Calculated properties

| crystal | space group | theory | calculated band gap Eg [eV] | experiment |
|---|---|---|---|---|
| GaAl3As4 | R3m | HSEsol | 2.0 | Ga0.25Al0.75As (alloy, F-43m): band gap = 2.0 eV (300 K, indirect, Schottky barrier photoresponse) |